DFT results

LDA predicts that Ti₄CN₃ in #166 has a μ_s (repulsion due to spin fluctuations) of 0.09. LDA gives LaMg₄Ni in #189 a μ_s (repulsion due to spin fluctuations) of 0.52. LDA predicts that K₂Ba₂Pt in #166 has a μ_s (repulsion due to spin fluctuations) of 0.20. LDA predicts that rock-salt VC has a μ_s (repulsion due to spin fluctuations) of 0.21. LDA gives TaVB₄ in #191 a μ_s (repulsion due to spin fluctuations) of 0.26. LDA gives Y4BiTe3 in Pm-3m a μ_s (repulsion due to spin fluctuations) of 0.08.